Calculated properties

| Compound | Symmetry | System | Method | Remark | Result |
|---|---|---|---|---|---|
| YAlSi | No. 63 | crystal structure from r2SCAN, cell edges a, c, b in order of increasing length | PBEsol + Boltzmann transport with a constant mean free path | the same calculation in r2SCAN missed its lab check; the mean Hall coefficient's sign depends on the scattering that is assumed; so anisotropic that a polycrystal's value can lie far from the mean | ordinary weak-field Hall coefficient at 295 K (negative if electron-like) (field along a) -1.26 ×10⁻¹⁰ m³/C; ordinary weak-field Hall coefficient at 295 K (negative if electron-like) (field along b) 0.083 ×10⁻¹⁰ m³/C; ordinary weak-field Hall coefficient at 295 K (negative if electron-like) (field along c) 5.75 ×10⁻¹⁰ m³/C; ordinary weak-field Hall coefficient at 295 K (negative if electron-like) (averaged over directions) 1.52 ×10⁻¹⁰ m³/C |
| Ru single atom on pristine 1T-phase PtSe2 monolayer, free-standing | - | - | RPBE on r²SCAN+rVV10 geometries | not checked against measurements; may not be converged; a trap on the path costs more to leave | barrier to pass through the sheet from where it lands 0.42 eV |
| c-silicon | - | N_Si center, off-centre N configuration with q = -1, phonon–electron scattering omitted | HSE06 (partly with r²SCAN force constants) + T-matrix and Boltzmann transport | the same calculation in r2SCAN missed its lab check on dopants that give free carriers; rough, as it's largely extrapolated to long waves; from a small supercell, whose images affect the defect strongly | lattice thermal conductivity at 300 K (1e21 defects/cm³) 25.9 W/(m K) |
| SiO2 (amorphous, Si-CH3 coverage 4.1 nm⁻²) | - | C atom (bonded to 3 H and C; C-C 1.51 Å) of intact adsorbed AlMe2(OiPr), surface concentration Γ = 0.69 nm⁻² | PBEsol ΔSCF on r²SCAN+rVV10 geometries | its lab check passed, but had no case like this; one small patch, and a learned potential made the glass | core-level C 1s binding energy (from the vacuum level of the adsorbate-free surface, calibrated to one measured line) 290.11 eV |